DFT results

Formula	Space group	Method	Remark	ΔH_mix relative to Si₃Ge₂Sn (Cm) and Si₃C₂Sn (Cm) [meV/atom]
Si₆GeC₃Sn₂	Cm, No. 8	rev-vdW-DF2	doubtful: the cell and its end members may not have kept one structure	-61.33
Si6Ge3CSn2	Cm	PBE	doubtful: the cell and its end members may not have kept one structure	56.91
Si₃GeCSn	Cm, No. 8	PBE	doubtful: the cell and its end members may not have kept one structure	55.91